1. orthorhombic ZnIr2La2 (Immm, #71): DFT (LDA) (remark: doubtful: it includes the strain energy of another functional's geometry) formation energy per atom -0.6 eV/atom
2. In2SeSH2 (P1), 1 + 1 superlattice: rev-vdW-DF2 formation energy per atom -0.3 eV/atom
3. hexagonal NbSe (P-6m2, #187): DFT-r2SCAN formation energy per atom -0.7 eV/atom
4. NbMnNi2 (I4/mmm): RPA@PBEsol (remark: doubtful: it includes the strain energy of another functional's geometry) formation energy per atom -0.2 eV/atom
5. tetragonal Ga4Co2Mn (P4/mmm, #123): DFT-PBEsol formation energy per atom -0.3 eV/atom
6. orthorhombic Cr5Mo (Cmmm, #65): DFT-PBEsol formation energy per atom 0.1 eV/atom
7. cubic Nb3Sb (Pm-3n, #223): DFT-PBEsol formation energy per atom -0.3 eV/atom
8. tetragonal Sn2Ca2AsP (P4mm, #99): PET-OMAD-S (machine-learned potential) formation energy per atom -0.8 eV/atom
9. tetragonal ScLuSe4 (P4/nmm, #129), 4 + 4 superlattice: DFT-r2SCAN formation energy per atom -1.5 eV/atom
10. hexagonal Nb2Hf2C2SeS (P-6m2, #187), 1 + 1 superlattice: WC (remark: doubtful: it includes the strain energy of another functional's geometry) formation energy per atom -1.1 eV/atom
11. cubic ZnMgC (F-43m, #216), 1 + 1 superlattice: DFT-r2SCAN formation energy per atom 0.3 eV/atom
12. rhombohedral InGaO2 (R-3m, #166): DFT (LDA) (remark: doubtful: it includes the strain energy of another functional's geometry) formation energy per atom -1.4 eV/atom